Calculated properties

1. 4H-SiC (space group P63mc), F on C's site next to vanadium (V, which isn't a vacancy) on Si's site, in its lowest form at each charge: HSE06 (remark: not checked against measurements) lowest eigenvalue of the elastic dipole tensor in charge state +2, with the Fermi level at the VBM (positive for lattice expansion) 4.6 eV, intermediate principal double-force moment of the defect (elastic dipole, positive = expansive), charge +2, Fermi level at the top of the valence band 15.1 eV, highest principal component of the elastic dipole tensor, P_max (charge state +2, Fermi level at the valence band maximum, positive for expansion of the host) 15.5 eV
2. cubic diamond (carbon), substitutional Al dopant adjacent to a substitutional Si dopant (Al(C)–Si(C)), ground-state configuration in each charge state: HSE06 (remark: the pair may not be bound) lowest eigenvalue of the elastic dipole tensor in charge state -1, with the Fermi level at the VBM (positive for lattice expansion) 50.6 eV, intermediate principal double-force moment of the defect (elastic dipole, positive = expansive), charge -1, Fermi level at the top of the valence band 59.6 eV, highest principal component of the elastic dipole tensor, P_max (charge state -1, Fermi level at the valence band maximum, positive for expansion of the host) 59.6 eV